compound	symmetry	system	functional	remark	net spin moment of the cell [μB]	largest spin moment on one atom [μB]
In$_{3}$Ga$_{2}$AlN$_{6}$	P3m1	neutral missing indium atom (site 1 of 3), 36-atom cell	LAK	-	3	0.553
Sr2LaRuO6	R-3	neutral O vacancy, 30-atom cell	r2SCAN meta-GGA	not the ground state	5	1.332